First-principles data

Al substituting for Si at the coincidence interface of Si-terminated NiSi2(111) with Si-terminated 3C-SiC(111), substituting for Si 1.1 Å from the interface plane, one solute atom per 1.13 nm², matched at 9:13 surface cells, rotated by 13.9°, SiC strained by 2.9% and 2.9%
functional: r²SCAN
remark: not checked against measurements; an idealized interface, with no sites tried inside the SiC
segregation energy relative to a substitutional site in bulk NiSi2 (negative = favorable segregation): 0.85 eV

Si substituting for Ni at the coincidence interface of Si-terminated NiSi2(111) with O-terminated α-quartz SiO2(0001), one antisite atom per 0.88 nm², matched at 7:4 surface cells, rotated by 19.1°, SiO2 strained by 2.4% and 2.4%
functional: GGA-PBEsol
remark: not checked against measurements; an idealized interface, with no sites tried inside the SiO2; the partner has distorted
lowest segregation energy, referenced to a substitutional site in bulk NiSi2 (negative values favour segregation): -0.91 eV

NiSi2(111)/TiN(111) coincidence interface with Si and Ti terminations respectively, Sb on a Si site, solute occupying an Si site 1.0 Å from the interface plane, one per 0.88 nm², surface cells matched 7:12, rotated by 10.9°, TiN strained -2.8% and -2.8%
functional: r²SCAN
remark: not checked against measurements; an idealized interface, with no sites tried inside the TiN
segregation energy relative to a substitutional site in bulk NiSi2 (negative = favorable segregation): -0.79 eV